Simulation summary

reaction Ru(CH2CHCH2)2(cod)(g) + 14 O2(g) → Ru(s) + 14 CO2(g) + 11 H2(g), cod: 1,5-cyclooctadiene by r2SCAN+rVV10//rev-vdW-DF2 (remark: this method missed its lab check, putting depositions too far uphill) -> electronic energy change of the reaction, ΔE -53.25 eV, free energy change of the reaction at 200 °C, 1 bar of each gas -60.71 eV, free energy change of the reaction at 300 °C, 1 bar of each gas -61.92 eV, free energy change of the reaction at 400 °C, 1 bar of each gas -63.17 eV
reaction 3 MoO2F2(g) + 4 CH3CH2OH(g) → Mo(s) + 2 MoOF3(g) + 8 CO(g) + 12 H2(g) by rev-vdW-DF2 (remark: this method missed its lab check, putting depositions too far uphill) -> electronic energy change of the reaction, ΔE 16.76 eV, free energy change of the reaction at 200 °C, 1 bar of each gas 4.26 eV, free energy change of the reaction at 300 °C, 1 bar of each gas 2.24 eV, free energy change of the reaction at 400 °C, 1 bar of each gas 0.20 eV
reaction Rh(acac)3(g) + 9 H2O(g) → Rh(s) + 15 CO(g) + 39/2 H2(g), acac: acetylacetonate by r2SCAN+rVV10//rev-vdW-DF2 (remark: this method missed its lab check, putting depositions too far uphill) -> electronic energy change of the reaction, ΔE 27.42 eV, free energy change of the reaction at 200 °C, 1 bar of each gas 6.77 eV, free energy change of the reaction at 300 °C, 1 bar of each gas 3.42 eV, free energy change of the reaction at 400 °C, 1 bar of each gas 0.06 eV